{"compound": "orthorhombic HfMoN₂", "space_group": "Pnma, no. 62", "method": "GGA-PBEsol", "volume [Å³ per atom]": 10.6}
{"compound": "W5Mo3", "space_group": "P4/mmm", "system": "neutral W vacancy (site 2 of 3), 32-atom cell", "method": "HSE", "density of states within about 0.4 eV of the Fermi level [states/eV per atom]": 0.444}